## the gas-phase dissociative electron attachment e⁻ + HfCl2(NMe2)2 → HfCl2(NMe2)⁻ + NMe2
B2GP-PLYP-D3(BJ)//ωB97X-D3(BJ) results
remark: not checked against measurements
thermodynamic threshold energy at 0 K: 3.41 eV